Computed values

formula; symmetry; case; functional; remark; WF [eV]
WRhPt; I4mm; (100) surface, 5.5 Å film; DFT (r2SCAN); -; 4.61
monoclinic Al1 Mo6 Ti2(100) surface; C2/m, no. 12; 12.1 Å thick layer; v2-sregTM; -; 3.62
tetragonal Ag1 Cu2(110) surface; I4/mmm, no. 139; 5.7 Å thick layer; DFT (r2SCAN); -; 4.54
HfAu2Al; P63/mmc; (10-10) surface, 3.8 Å film; hybrid DFT (HSE06); -; 4.06
hexagonal Pd6 Sb2 Si1(10-10) surface; P-62m, no. 189; 12.1 Å thick layer; hybrid DFT (HSE06); -; 4.69
monoclinic C3 Sc2 W2(001) surface; C2/m, no. 12; 15.5 Å thick layer; DFT-PBEsol; -; 4.35
orthorhombic Al1 Ni1 Rh1 Y2(100) surface; Imm2, no. 44; 6.2 Å thick layer; DFT (LDA); -; 3.11
CrB-type SrGe(001) surface; -; 10.3 Å thick layer; hybrid DFT (HSE06); doubtful; 3.00
trigonal Au1 In1 Ni2 Sb1(11-20) surface; P3m1, no. 156; 8.5 Å thick layer; r²SCAN+rVV10; -; 4.67
tetragonal Al5 Co3 Ru2(101) surface; P4/mmm, no. 123; 11.3 Å thick layer; DFT (LDA); -; 4.21
BaPt3As; Cmcm; (110) surface, 10.9 Å film; DFT (r2SCAN); -; 3.46
tetragonal Al5 V4(001) surface; I4/mmm, no. 139; 7.1 Å thick layer; hybrid DFT (HSE06); -; 4.33
monoclinic Pd7 Sc3(100) surface; C2/m, no. 12; 14.1 Å thick layer; r²SCAN+SOC; -; 3.65
MoPd5; Cmmm; (010) surface, 5.8 Å film; hybrid DFT (HSE06); -; 4.20
MnP-type WP(110) surface; Pnma, no. 62; 4.2 Å thick layer; DFT-PBEsol; -; 4.67
trigonal As1 S2 Y3(11-20) surface; P-3m1, no. 164; 7.9 Å thick layer; r²SCAN+SOC; -; 2.99